Simulation summary

Calculations on the reaction Al(EtCp)* → Al* + (EtCp)* on Al/Co-terminated CoAl(110) with harmonic transition-state theory on optB88-vdW//rev-vdW-DF2 (remark: the same calculation in rev-vdW-DF2 missed its lab check on barriers; DFT didn't follow the whole path) yield a log10 of the forward rate constant in s⁻¹ at 200 °C of 2.2, a log10 of the forward rate constant in s⁻¹ at 300 °C of 4.0, a log10 of the forward rate constant in s⁻¹ at 400 °C of 5.2, a log10 k_b (s⁻¹ per site, unit coverages) at 300 °C of 8.5 and a log10 γ at 300 °C, γ = reaction probability per gas-surface collision of 0.0.